{"compound": "Na7LiB4O10", "space_group": "P1", "system": "-2% biaxial strain in the (001) plane", "method": "SevenNet-l3i5 (machine-learned potential)", "energy difference ΔE with respect to the unstrained lattice [meV/atom]": 1.813, "mean in-plane stress σ∥ (positive = tensile) [GPa]": -1.280}
{"compound": "lanthanum yttriate", "space_group": "No. 164", "method": "MACE-MPA-0 (machine-learned potential)", "remark": "without LO-TO splitting", "highest Γ-point phonon frequency [1/cm]": 554}
{"compound": "Hf₃ZrO₈", "space_group": "No. 25", "system": "+1.5% biaxial strain parallel to (010)", "method": "DFT-PBEsol", "mean in-plane stress σ∥ (positive = tensile) [GPa]": 4.033}
{"compound": "CaPbF4", "space_group": "R-3m", "system": "-1% biaxial strain in the (0001) plane", "method": "DFT-PBEsol", "remark": "without LO-TO splitting", "highest Γ-point phonon frequency [1/cm]": 322}
{"compound": "InAl₃N₄", "space_group": "No. 156", "system": "keeping the GaAl₃N₄ lattice", "method": "GW (G0W0 from PBEsol)", "calculated bandgap [eV]": 2.9}
{"compound": "WNbIr₂O₈", "space_group": "No. 47", "method": "DFT-PBE", "ρ [g/cm³]": 9.550, "average nearest-neighbor distance [angstrom]": 2.004, "a-axis lattice constant [angstrom]": 3.096, "b-axis lattice constant [angstrom]": 6.600, "c-axis lattice parameter [angstrom]": 6.715, "avg. NN distance at the Nb site (6 neighbors) [angstrom]": 2.019}
{"compound": "In2AuP3", "space_group": "P3m1", "method": "DFT-r2SCAN", "D(E) averaged from about 0.2 eV below to about 0.2 eV above EF [states/eV per atom]": 0.468}
{"compound": "Ru2IrNi", "space_group": "P-6m2", "method": "DFT-PBEsol", "D(E) averaged from about 0.2 eV below to about 0.2 eV above EF [states/eV per atom]": 1.040, "Drude plasma energy ħω_p averaged over directions [eV]": 6.461, "bare in-plane plasma frequency ωp,ab [eV]": 6.602, "free-carrier plasma energy in the c direction [eV]": 6.167, "orientationally averaged ρλ figure of merit [10⁻¹⁶ Ω m²]": 5.708, "in-plane ρλ product [10⁻¹⁶ Ω m²]": 5.417}
{"compound": "YNi₂P₂C", "space_group": "No. 139", "method": "DFT-PBE", "ρ [g/cm³]": 5.744, "average nearest-neighbor distance [angstrom]": 2.038, "a-axis lattice constant [angstrom]": 3.709, "c-axis lattice parameter [angstrom]": 11.78, "first-shell ⟨d⟩ at the P site [angstrom]": 1.721}
{"compound": "Al₄S₃Se₃", "space_group": "No. 10", "method": "PET-OMAD-S+D3(BJ) (machine-learned potential)", "enthalpy of formation [eV/atom]": -1.0}
{"compound": "SnBi₂P₂I₂", "space_group": "No. 160", "system": "external pressure of 3 GPa", "method": "PBE+D3(BJ)", "calculated bandgap [eV]": 0.0}
{"compound": "AgH2AlCO5", "space_group": "Imma", "method": "PBE+D3(BJ)", "effective mass of electrons [m_0]": 0.56}
{"compound": "HfO2", "space_group": "P42/nmc", "system": "-1% uniaxial strain along [001]", "method": "DFT-PBE", "εs": 154, "experiment": "unstrained HfO2 (phase not stated): static permittivity 25 (bulk value)"}
{"compound": "SrNiOTe", "space_group": "No. 63", "system": "external pressure of 4 GPa", "method": "DFT-PBEsol", "distance from strontium to the furthest atom in its first coordination sphere [angstrom]": 2.507, "volumetric change [%]": -6.918}
{"compound": "InGa₃Al₂N₆", "space_group": "No. 8", "system": "+1% biaxial strain parallel to (001)", "method": "WC", "calculated min. direct gap [eV]": 1.618}
{"compound": "CoPtNi", "space_group": "Imm2", "system": "+1.5% uniaxial strain along [100]", "method": "DFT-r2SCAN", "total magnetic moment per atom [Bohr magnetons per atom]": 1.0}
{"compound": "indium trifluoride", "space_group": "No. 221", "system": "keeping the ScF₃ lattice", "method": "HSEsol", "calculated min. direct gap [eV]": 7.302, "experiment": "unstrained InF3 (R-3c): band gap 8.2 eV"}
{"compound": "MgAg₂", "space_group": "No. 71", "method": "PET-OMat-S (machine-learned potential)", "remark": "doubtful", "compression modulus [GPa]": 71}
{"compound": "spinel CdY₂Se₄", "method": "DFT-r2SCAN", "mean atomic volume [Å^3/atom]": 29}
{"compound": "HfZrGe₂O₈", "space_group": "No. 8", "method": "DFT-PBE", "ρ [g/cm³]": 5.947, "average nearest-neighbor distance [angstrom]": 1.938, "a-axis lattice constant [angstrom]": 10.90, "b-axis lattice constant [angstrom]": 3.867, "c-axis lattice parameter [angstrom]": 7.694, "β (conventional cell) [deg]": 110.8}
{"compound": "Hg₂ZnTe₃", "space_group": "No. 5", "system": "biaxially strained by +2% in the (001) plane, cell otherwise fixed", "method": "DFT-PBE", "energy difference ΔE with respect to the unstrained lattice [meV/atom]": 3.067, "mean in-plane stress σ∥ (positive = tensile) [GPa]": 0.766}
{"compound": "Ba₂OTe", "space_group": "No. 166", "system": "+1.5% biaxial strain parallel to (112̄0)", "method": "SevenNet-0 (machine-learned potential)", "energy difference ΔE with respect to the unstrained lattice [meV/atom]": -0.103, "mean in-plane stress σ∥ (positive = tensile) [GPa]": -0.008}
{"compound": "SnSi₂C₃", "space_group": "No. 186", "method": "PET-OMat-S (machine-learned potential)", "mean atomic volume [Å^3/atom]": 12}
{"compound": "WMo", "space_group": "Cmmm", "system": "-1.6% uniaxial strain along [001]", "method": "TPSS", "calculated bandgap [eV]": 0.0}